rMS-RPBEl run on GaPtCoTi in I-4m2, no. 119, under 4 GPa pressure finished: V/N = 13.3 Å^3/atom